{"compound": "PdTe₂", "space_group": "Pa3̄", "method": "rev-vdW-DF2", "calculated gap between filled and empty levels [eV]": 0.043}
{"compound": "B2 ScRh", "system": "(110)-oriented surface, 13.5 Å thick", "observed": "bulk ScRh (CsCl type, Pm-3m): band gap 0 eV (a metal, no gap)", "method": "HSE06", "calculated band gap [eV]": 0.00}
{"compound": "PbCdS2", "space_group": "Pmn21", "system": "(100) surface, 7.7 Å film", "method": "HSE06", "calculated smallest direct gap [eV]": 2.423}
{"compound": "GeSi₂C₂Sn", "space_group": "I4̄m2", "method": "PBEsol", "energy of formation [eV/atom]": 0.44}
{"compound": "LiAg2Cd", "space_group": "Fm-3m", "system": "neutral Li-on-Cd antisite, 32-atom cell, from the pure elements", "method": "SevenNet-0 (machine-learned potential)", "defect formation energy [eV]": -0.07}
{"compound": "γ-LiBO₂", "system": "(110)-oriented surface, 8.9 Å thick", "method": "PW91", "ionization energy [eV]": 6.56}
{"compound": "SnCu", "system": "(101̄0)-oriented slab, about 11 Å thick, with bismuth in place of the outermost tin", "method": "PBEsol", "work function [eV]": 4.21}
{"compound": "SnF₂", "space_group": "P4₁2₁2", "system": "(001)-oriented surface, 6.4 Å thick", "method": "PBE", "ionization energy [eV]": 5.57}